the reaction cyclo[C(CH2CH3)(SiH)CHCHCHCH]* → cyclo[C(CH2CH3)(Si)CHCHCHCH]* + H* on Si-terminated CoSi2(111) by optB88-vdW//rev-vdW-DF2 (remark: the same calculation in rev-vdW-DF2 missed its lab check) -> E$_{TS}$ − E$_{IS}$, with the adsorbed reactant as initial state 1.07 eV
reaction Ni(CH2CHCH)* → Ni* + CH2CHCH* on Ni-terminated δ-Ni2Si(100) (axes b < a < c) by r2SCAN+rVV10//rev-vdW-DF2 (remark: the same calculation in rev-vdW-DF2 missed its lab check; the saddle has no imaginary mode on a rigid slab) -> E$_{TS}$ − E$_{IS}$, with the adsorbed reactant as initial state 0.54 eV